Simulation summary

compound, symmetry, functional, width of the hyperbolic range of photon energy [eV], chroma C*, lightness L*, redness a*, yellowness b*, least plasma energy over polarisations [eV]
orthorhombic Pd1 Sr1 Zn2, #63, r²SCAN, 0.00, 13, 85, -3, 12, 3.39